| crystal | space group | theory | remark | result |
|---|---|---|---|---|
| Y2GeNbN5 | Cmc21 | HSE06 with spin–orbit coupling | - | 600 K intrinsic carrier concentration 1.2e+15 cm^-3; 900 K intrinsic carrier concentration 8.7e+16 cm^-3 |
| In2CaBa2As4 | C2/m, monoclinic | r2SCAN with spin–orbit coupling | The undoped crystal's own electrons and holes change the coefficient by 10 μV/K or more up to 10¹⁹ per cm³ at 600 K and up to 10¹⁹ at 900 K, and the second set's often at heavier doping and lower temperature too. Those values, of which some even have their sign reversed, hang on the gap, and on giving electrons and holes the same relaxation time. r2SCAN usually makes a gap too narrow. HSE06 gives these bands a gap of 0.76 eV | 300 K intrinsic carrier concentration 2e+15 cm^-3; 600 K intrinsic carrier concentration 6.4e+17 cm^-3; 900 K intrinsic carrier concentration 6.1e+18 cm^-3 |
| AuYSrSe3 | P21/m, monoclinic | HSE06 with spin–orbit coupling | - | 600 K intrinsic carrier concentration 8.3e+15 cm^-3; 900 K intrinsic carrier concentration 3e+17 cm^-3 |
| Ir2Ca2Si | C2/c, monoclinic | HSE06 with spin–orbit coupling | - | 300 K intrinsic carrier concentration 7.4e+20 cm^-3; 600 K intrinsic carrier concentration 7.7e+20 cm^-3; 900 K intrinsic carrier concentration 8.5e+20 cm^-3 |
| WAlB | Cmcm | HSE06 with spin–orbit coupling | - | 300 K intrinsic carrier concentration 1.3e+21 cm^-3; 600 K intrinsic carrier concentration 1.4e+21 cm^-3; 900 K intrinsic carrier concentration 1.5e+21 cm^-3 |
| RhAsS | Pca21, orthorhombic | r2SCAN with spin–orbit coupling | The undoped crystal's own electrons and holes change the coefficient by 10 μV/K or more up to 10¹⁸ per cm³ at 900 K, and the second set's often at heavier doping and lower temperature too. Those values hang on the gap, and on giving electrons and holes the same relaxation time. r2SCAN usually makes a gap too narrow. HSE06 gives these bands a gap of 1.83 eV | 900 K intrinsic carrier concentration 1.1e+17 cm^-3 |
| CdHgS2 | P3m1, trigonal | HSE06 with spin–orbit coupling | - | 900 K intrinsic carrier concentration 2.1e+16 cm^-3 |
| Sn2MgO3 | Pnma, orthorhombic | r2SCAN with spin–orbit coupling | - | 600 K intrinsic carrier concentration 2.9e+14 cm^-3; 900 K intrinsic carrier concentration 3.5e+16 cm^-3 |
| silicon ditelluride | P21/c, monoclinic | r2SCAN with spin–orbit coupling | The undoped crystal's own electrons and holes change the coefficient by 10 μV/K or more up to 10¹⁸ per cm³ at 900 K, and the second set's often at heavier doping and lower temperature too. Those values hang on the gap, and on giving electrons and holes the same relaxation time. r2SCAN usually makes a gap too narrow. HSE06 gives these bands a gap of 1.17 eV | 600 K intrinsic carrier concentration 1.8e+16 cm^-3; 900 K intrinsic carrier concentration 5.8e+17 cm^-3 |
| CoAs2 | Pnnm | r2SCAN with spin–orbit coupling | The undoped crystal's own electrons and holes change the coefficient by 10 μV/K or more up to 10²¹ per cm³ at 300 K, up to 10²¹ at 600 K and up to 10²¹ at 900 K, and the second set's often at heavier doping and lower temperature too. Those values, of which some even have their sign reversed, hang on the overlap, and on giving electrons and holes the same relaxation time. r2SCAN can close a real gap. HSE06 gives these bands no gap | 300 K intrinsic carrier concentration 8.5e+21 cm^-3; 600 K intrinsic carrier concentration 8.5e+21 cm^-3; 900 K intrinsic carrier concentration 8.5e+21 cm^-3 |
| ZnYAsO | P4/nmm, tetragonal | HSE06 with spin–orbit coupling | - | 900 K intrinsic carrier concentration 2.8e+15 cm^-3 |
| Zn3CdO4 | P3m1, trigonal | HSE06 with spin–orbit coupling | - | 900 K intrinsic carrier concentration 2.1e+15 cm^-3 |
| Al2Ca3As4 | C2/c, monoclinic | r2SCAN with spin–orbit coupling | - | 900 K intrinsic carrier concentration 1.2e+16 cm^-3 |
| DyAsS | Pnma, orthorhombic | hybrid DFT (HSE06) | - | 300 K intrinsic carrier concentration 2.9e+18 cm^-3; 600 K intrinsic carrier concentration 1.1e+19 cm^-3; 900 K intrinsic carrier concentration 2.2e+19 cm^-3 |
| mercury(II) hydroxide fluoride | P212121, orthorhombic | r2SCAN with spin–orbit coupling | - | 900 K intrinsic carrier concentration 7e+15 cm^-3 |
| Ir2SrB2 | Fddd, orthorhombic | HSE06 with spin–orbit coupling | - | 300 K intrinsic carrier concentration 6.9e+20 cm^-3; 600 K intrinsic carrier concentration 7.2e+20 cm^-3; 900 K intrinsic carrier concentration 7.9e+20 cm^-3 |
| TiPdGe | Pnma | r2SCAN with spin–orbit coupling | The undoped crystal's own electrons and holes change the coefficient by 10 μV/K or more up to 10²⁰ per cm³ at 300 K, up to 10²¹ at 600 K and up to 10²¹ at 900 K, and the second set's often at heavier doping and lower temperature too. Those values hang on the overlap, and on giving electrons and holes the same relaxation time. HSE06 gives these bands no gap | 300 K intrinsic carrier concentration 1.2e+20 cm^-3; 600 K intrinsic carrier concentration 3e+20 cm^-3; 900 K intrinsic carrier concentration 6.3e+20 cm^-3 |
| CuSnSeF | P4/nmm | HSE06 with spin–orbit coupling | - | 600 K intrinsic carrier concentration 9.5e+14 cm^-3; 900 K intrinsic carrier concentration 9.8e+16 cm^-3 |
| PdGeS | Pca21, orthorhombic | HSE06 with spin–orbit coupling | - | 300 K intrinsic carrier concentration 1.6e+15 cm^-3; 600 K intrinsic carrier concentration 4.7e+17 cm^-3; 900 K intrinsic carrier concentration 4.8e+18 cm^-3 |
| LaCuW2O8 | P-1 | r2SCAN with spin–orbit coupling | The undoped crystal's own electrons and holes change the coefficient by 10 μV/K or more up to 10¹⁸ per cm³ at 900 K, and the second set's often at heavier doping and lower temperature too. Those values hang on the gap, and on giving electrons and holes the same relaxation time. r2SCAN usually makes a gap too narrow. HSE06 gives these bands a gap of 2.64 eV | 900 K intrinsic carrier concentration 1.9e+17 cm^-3 |
| Zn4MgO5 | P3m1, trigonal | r2SCAN with spin–orbit coupling | - | 900 K intrinsic carrier concentration 8.9e+15 cm^-3 |
| Ca3Al2Ge2 | Immm | r2SCAN with spin–orbit coupling | The undoped crystal's own electrons and holes change the coefficient by 10 μV/K or more up to 10²¹ per cm³ at 300 K, up to 10²¹ at 600 K and up to 10²¹ at 900 K, and the second set's often at heavier doping and lower temperature too. Those values, of which some even have their sign reversed, hang on the overlap, and on giving electrons and holes the same relaxation time. r2SCAN can close a real gap. HSE06 gives these bands no gap | 300 K intrinsic carrier concentration 2.9e+21 cm^-3; 600 K intrinsic carrier concentration 2.9e+21 cm^-3; 900 K intrinsic carrier concentration 2.9e+21 cm^-3 |
| chalcopyrite AlGaAs2 | - | HSE06 with spin–orbit coupling | - | 900 K intrinsic carrier concentration 3.4e+14 cm^-3 |
| Ca4AsNSe | I4mm, tetragonal | HSE06 with spin–orbit coupling | - | 900 K intrinsic carrier concentration 8.4e+14 cm^-3 |